At the harmonic transition-state theory on optB88-vdW//rev-vdW-DF2 level, the fragmentation of an adsorbed star-shaped C4 cluster into adsorbed CCC and a carbon adatom on iridium (211) (star-C4: three bare carbon atoms around a fourth) (remark: the same calculation in rev-vdW-DF2 missed its lab check on barriers; the surface itself rearranges) shows a log10 of the forward rate constant in s⁻¹ (200 °C) of 4.3, a log10 of the forward rate constant in s⁻¹ (300 °C) of 6.0 and a log10 of the forward rate constant in s⁻¹ (400 °C) of 7.2.